First-principles data

[DFT (r2SCAN)] triclinic RuMo2S4 (P-1): volume per atom = 19.6 Å³/atom